Computed values

harmonic transition-state theory on r2SCAN+rVV10//rev-vdW-DF2 predicts that HCOOH* → COOH* + H* on Cp-precovered Ru(10-15) (1.8 Cp/nm²) (cell cross-section 1.69 nm^2) (remark: the same calculation in rev-vdW-DF2 missed its lab check on clean surfaces' barriers; any barrier to entering the layer is left out; no saddle, as the path falls straight to the products) has a log10 of the probability of reaction per impinging gas molecule at 300 °C, provided the layer does not block it of 0.0.
harmonic transition-state theory on RPBE//rev-vdW-DF2 gives the reaction Mo(acac)3* → Mo(acac)2* + acac* on Mo(110) precovered with 1.1 acac per nm² (1.75 nm² cell, acac: acetylacetonate) (remark: the barrier may be far too high, as the path may not begin at the reactant's lowest pose; the layer rearranges into a higher form than its reference, and a lower one may exist; close to its periodic image, so may depend on the cell's size; the search may have missed a lower arrangement of the layer; no saddle, and the path may rise further; may be too fast, as any rise to the separated fragments isn't counted) a log10 of the probability of reaction per impinging gas molecule at 300 °C, provided the layer does not block it of -11.0.